{"formula": "Sr/GaSb(001) Schottky contact", "xc": "r2SCAN", "interface energy per unit area [J/m²]": -3.10}
{"formula": "TiN/In2AsP(001) Schottky contact", "xc": "r2SCAN", "interface energy per unit area [J/m²]": 1.51}
{"formula": "Mo3Si on Si(111)", "xc": "r2SCAN", "interface energy per unit area [J/m²]": 1.17}
{"formula": "Lu/InAlAs2(110) Schottky contact", "xc": "r2SCAN", "interface energy per unit area [J/m²]": -2.49}
{"formula": "Ba/Si(001) Schottky contact", "xc": "r2SCAN", "interface energy per unit area [J/m²]": -0.458}
{"formula": "IrGe/Ge(110) Schottky contact", "xc": "r2SCAN", "interface energy per unit area [J/m²]": 0.696}
{"formula": "Dy on GaSb(001)", "xc": "r2SCAN", "interface energy per unit area [J/m²]": -2.53}
{"formula": "Lu3Si5/AlGaAs2(110) Schottky contact", "xc": "r2SCAN", "interface energy per unit area [J/m²]": -0.0714}
{"formula": "La on AlAs(001)", "xc": "r2SCAN", "interface energy per unit area [J/m²]": -2.38}
{"formula": "NiSi on InP(001)", "xc": "r2SCAN", "interface energy per unit area [J/m²]": 1.12}
{"formula": "NiSi/Cd2SeTe(110) Schottky contact", "xc": "r2SCAN", "interface energy per unit area [J/m²]": 1.32}
{"formula": "NiGe/Ga2AsP(001) Schottky contact", "xc": "r2SCAN", "interface energy per unit area [J/m²]": 1.21}
{"formula": "PtGe/AlP(110) Schottky contact", "xc": "r2SCAN", "interface energy per unit area [J/m²]": 0.638}
{"formula": "Na/AlAs(001) Schottky contact", "xc": "r2SCAN", "interface energy per unit area [J/m²]": -0.235}
{"formula": "HfGe/SiGe(001) Schottky contact", "xc": "r2SCAN", "interface energy per unit area [J/m²]": 1.36}
{"formula": "Tb/InP(001) Schottky contact", "xc": "r2SCAN", "interface energy per unit area [J/m²]": -3.36}
{"formula": "Ca on InP(110)", "xc": "r2SCAN", "interface energy per unit area [J/m²]": -3.16}
{"formula": "WGe2/CdTe(001) Schottky contact", "xc": "r2SCAN", "interface energy per unit area [J/m²]": 1.28}
{"formula": "Ru/InGaP2(001) Schottky contact", "xc": "r2SCAN", "interface energy per unit area [J/m²]": 0.632}
{"formula": "Os on Cd2SeTe(001)", "xc": "r2SCAN", "interface energy per unit area [J/m²]": 1.91}
{"formula": "Be on BP(001)", "xc": "r2SCAN", "interface energy per unit area [J/m²]": 2.00}
{"formula": "Nb5Si3/Ge(111) Schottky contact", "xc": "r2SCAN", "interface energy per unit area [J/m²]": 1.18}
{"formula": "La/ZnTe(110) Schottky contact", "xc": "r2SCAN", "interface energy per unit area [J/m²]": -4.09}
{"formula": "Cu/InGaAs2(110) Schottky contact", "xc": "r2SCAN", "interface energy per unit area [J/m²]": 1.06}